First-principles data

| compound | space group | functional | average interlayer distance d [Å] |
|---|---|---|---|
| beta-TcCl₃ | - | r2SCAN+D3(BJ) | 5.975 |
| monoclinic CrGaSe₃ | P2₁/m, no. 11 | r2SCAN+rVV10 | 10.01 |
| PVS4 | C2/m | rVV10 | 6.255 |
| TiCl3 | C2/c | r2SCAN+D3(BJ) | 5.880 |
| monoclinic VCl₃ | C2/m, no. 12 | rVV10 | 5.769 |
| monoclinic WMo₄S₅Se₅ | Cm, no. 8 | r2SCAN+D3(BJ) | 6.356 |
| Hf2TaS5Te | Cm | r2SCAN+D3(BJ) | 6.184 |
| GaBNP | C2/m | r2SCAN+D3(BJ) | 6.031 |
| W2O3I4 | C2/m | r2SCAN+rVV10 | 8.217 |
| monoclinic FeNiSe₄ | C2/m, no. 12 | r2SCAN+rVV10 | 5.243 |
| monoclinic Ge₄SSe₃ | P2₁/m, no. 11 | rVV10 | 5.588 |
| monoclinic LiTlCl₄ | C2/m, no. 12 | HSE06+D3 | 5.976 |
| monoclinic TaWReS₆ | Cm, no. 8 | r2SCAN+D3(BJ) | 6.190 |
| monoclinic Pt₃TeS₂Se₃ | Cm, no. 8 | r2SCAN+D3(BJ) | 5.269 |
| Zr2Se3Te | Cm | HSE06+D3 | 6.501 |
| monoclinic Hf₂ZrTiSe₈ | P2/m, no. 10 | HSE06+D3 | 6.286 |